Calculated properties

## Cl4NaOTa (C2/m), free-standing 2D crystal, 2 layers thick
MVS results
remark: doubtful: the cells may differ in a second way, such as a distortion that only some of them made, so their differences needn't come from the stated change
calculated band gap: 3.82 eV

## CuRu6Ta5 (001) (Immm), t_film = 19.7 Å
rev-vdW-DF2 results
work function: 5.10 eV

## Y2TeSe (R3m), neutral Te-on-Se antisite, 28-atom cell, from the pure elements
PET-OMAD-S (machine-learned potential) results
formation energy: 1.21 eV

## MgMoO6Sc2 (R3), O_i^{×}, 40-atom simulation cell
r²SCAN results
largest shift of a host atom: 0.399 Å

## Na2BiSbTe4 (P2/m), Ti substituting for Sb, 1 in 4
r²SCAN+rVV10 results
calculated widest gap near the Fermi level: 0.464 eV
calculated gap between filled and empty levels: 0.464 eV

## CoGa5LaNi (Imm2)
HSE results
formation energy: -0.48 eV per atom

## Se8SiV4 (F-43m)
GGA-PBEsol results
formation energy: -0.70 eV per atom

## Al3Mo2V2 (R-3m), Ta_Mo, 1/8 substitution
r²SCAN results
substitution energy: 0.48 eV

## BiCsNa2 (P-3m1)
r²SCAN results
lattice constant a: 5.610 Å
lattice constant c: 11.57 Å

## Mo3Ni2O8 (P6_3mc), H_O (next to 2 Mo and 2 Ni), 1/16 substitution
r²SCAN+rVV10 results
remark: doubtful: the cells may differ in a second way, such as a distortion that only some of them made, so their differences needn't come from the stated change
largest spin moment on one atom: 1.650 μB

## GeTe3Ti, free-standing 2D crystal
r²SCAN+D3(BJ) results
remark: doubtful: a missing or small moment may come from starting with too little spin, or none
work function: 4.52 eV

## Pb4SnSe2Te3 (Imm2), neutral Te vacancy (site 3 of 3), 30-atom cell
DD-RSH-CAM results
calculated widest gap near the Fermi level: 0.424 eV
calculated gap between filled and empty levels: 0.424 eV

## AsLi2Se4Tl (I-42m)
LDA results
elastic constant C33: 37.13 GPa
elastic constant C44: 4.74 GPa
highest zone-centre vibration of the computed cell: 364.2 cm⁻¹
Poisson's ratio (Hill average): 0.372
longitudinal speed of sound in a polycrystal: 2.892 km/s
transverse speed of sound in a polycrystal: 1.306 km/s

## Ba3Ta2TiO9 (P-3m1), neutral Ta vacancy, 45-atom cell
TASK results
density of states within about 0.4 eV of the Fermi level: 0.153 states/eV per atom

## Sc3Ir2Cu (Cmmm)
GGA-PBEsol results
bulk modulus: 149 GPa

## Cu2GeTe3 (P1)
GGA-PBEsol results
density of states within about 0.4 eV of the Fermi level: 0.297 states/eV per atom